Computed values

ZrSnPtS₆ (space group P3m1, trigonal) was studied in HSE06+D3(BJ), where its calculated lowest direct band-gap energy E_dir equals 1.871 eV, its GH equals 34.62 GPa, its E_Hill equals 84.69 GPa, its elastic constant C11 equals 176.2 GPa, its elastic constant C12 equals 43.28 GPa and its elastic constant C13 equals 19.76 GPa.
Within AM05, TaW₃Mo₄ (space group Pmmm, orthorhombic) (+0.75% biaxial strain in the (100) plane) is found to have an electronic density of states near the Fermi level (within about 0.2 eV) of 0.537 states/eV per atom.
Ti₆HfNb₂In₃ (space group Cmmm, orthorhombic) (-1.2% biaxial strain in the (001) plane) was studied in TASK, where its calculated energy band gap equals 0.00 eV.
Ta₂Mo (space group P4/nmm, tetragonal) was studied in EAM (force field), where its average volume per atom equals 17.1 Å³/atom.
Sr₂Li₂HfSe₅ (space group C2/m, monoclinic) (-1.5% biaxial strain in the (001) plane) was studied in hybrid DFT (HSE06), where its longest Sr bond length in the first coordination shell equals 3.292 Å and its εzz (z normal to the (001) plane) equals 1.269 %.
Li₃UO₄ (space group I4/mmm, tetragonal) (+2% uniaxial strain along [100]) was studied in HISS, where its maximum spin magnetic moment on a single atom equals 0.806 μB, its E(ε) − E(0) equals 2.529 meV per atom and its σ_uniaxial (tensile > 0) equals 3.774 GPa.
Within DFT-PBEsol, In2Al2PSb3 (space group P3m1) (on the lattice of In2Al2PAs3) is found to have a calculated energy band gap of 0.00 eV.
CoPt7 (space group Fm-3m) was studied in EAM (force field), where its average volume per atom equals 14.5 Å³/atom.
FeB-type TiSi (space group Pnma) (+1% biaxial strain in the (001) plane, other dimensions held) was studied in hybrid DFT (HSE06), where its electronic density of states near the Fermi level (within about 0.2 eV) equals 0.185 states/eV per atom.
HfZr2Ru3 (space group P4/mmm) (-4.5% uniaxial strain along [001]) was studied in DFT (LDA), where its electronic density of states near the Fermi level (within about 0.2 eV) equals 0.353 states/eV per atom.
MoTlOCl₄ (space group C2, monoclinic) (-1.5% biaxial strain in the (100) plane) was studied in rVV10, where its average volume per atom equals 23.6 Å³/atom.
PtNiO4 (space group P2/m) was studied in rVV10, where its heat of formation equals -0.72 eV per atom.
Within MACE-MPA-0 (machine-learned potential), CdHfO₃ (cadmium hafnate) (space group Cmcm, orthorhombic) (remark: without LO-TO splitting) is found to have a top zone-centre optical mode of 677 cm-1.
Within r2SCAN+rVV10, Ta₂NiAl₃ (space group P6₃/mmc, hexagonal) (at 10 GPa) is found to have an average volume per atom of 13.8 Å³/atom.
Within DFT-PBEsol, Ta2AgCu5 (space group P4/mmm) (remark: without LO-TO splitting) is found to have a top zone-centre optical mode of 239 cm-1.
SrTi₂Pt₂ (space group I4/mmm, tetragonal) was studied in DFT-PBEsol, where its heat of formation equals -0.74 eV per atom.